DFT results

With a learned potential, on a structure that the potential relaxed and DFT didn't, we obtain for Ba3PtO in Pnma a volume by a learned potential, on a structure that it relaxed and DFT didn't of 28.72 Å³ per atom, a formation energy by a learned potential, on a structure that it relaxed and DFT didn't of -1.431 eV per atom and an energy above rivals by a learned potential, on a structure that it relaxed and DFT didn't of 55 meV per atom. With r2SCAN+rVV10, we obtain for Na3Sm2Er3Cl18 in Pm (remark: 4f moments left out) a net magnetic moment of 0.0 μB/atom. With r2SCAN with independent particles and HSE06's gap, where absorption reaches 1 per μm, we obtain for Ba2IrTaO6 in Fm-3m (gap: HSE06, wavelength: 589, thickness: 500) (remark: 0.64 eV above the gap) a photon energy at which absorption reaches 1 per μm of 3.90 eV. Calculations on TcO3F in P21 with r2SCAN+rVV10 yield a density of 3.89 g/cm³, an energy above competing phases of 39 meV/atom and a cohesive energy of 4.79 eV/atom. Calculations on the ThHfSi (001) surface in I4/mmm with r2SCAN yield a surface energy of 1.0 J/m2. With r2SCAN, we obtain for Mg6In2Sn in P-62m a volume of 23 Å³/atom. Calculations on ordered In0.5Ga0.5F3 in R-3 with PET-OMat, on slabs that it relaxed and DFT didn't yield a mean surface energy of the equilibrium shape, from slabs that a learned potential alone relaxed of 0.65 J/m², a share of the equilibrium shape on its main form of face, from slabs that a learned potential alone relaxed of 33 %, a flatness of the equilibrium shape, from slabs that a learned potential alone relaxed of 1.08, an elongation of the equilibrium shape, from slabs that a learned potential alone relaxed of 1 and a sphericity of the equilibrium shape, from slabs that a learned potential alone relaxed of 0.95. With r2SCAN+rVV10, we obtain for KAlTe2 in C2/c a density of 3.80 g/cm³, an energy above competing phases of 10 meV/atom and a cohesive energy of 3.36 eV/atom. With r2SCAN+rVV10, averaged at 300 K, we obtain for scheelite-type PbWO4 in I41/a a mean hole mass of 1.60 mₑ. Calculations on the CaIrAl (101) surface in Pnma with PBE yield a work function of 2.8 eV. Calculations on Pt2AgSn2 in P-3m1 with r2SCAN yield a volume of 20 Å³/atom. Calculations on YCu in Pm-3m with r2SCAN yield a volume of 21 Å³/atom.